chalcopyrite AgGaSe<sub>2</sub>; AMSET without the carriers' screening of phonons (r2SCAN's bands fitted to HSE06's, with spin-orbit coupling); peak power factor with electrons at 600 K by AMSET along the best axis 5.3 μW/(cm K²); conductivity with 10¹⁹ electrons per cm³ at 600 K by AMSET 245 S/cm; mobility with 10¹⁹ electrons per cm³ at 600 K by AMSET 153 cm²/(V s)
monoclinic Cu<sub>2</sub>CdSiTe<sub>2</sub>S<sub>2</sub> (C2); AMSET without the carriers' screening of phonons (r2SCAN's bands fitted to HSE06's, with spin-orbit coupling); peak power factor with electrons at 600 K by AMSET along the best axis 9.0 μW/(cm K²); conductivity with 10¹⁹ electrons per cm³ at 600 K by AMSET 193 S/cm; mobility with 10¹⁹ electrons per cm³ at 600 K by AMSET 120 cm²/(V s)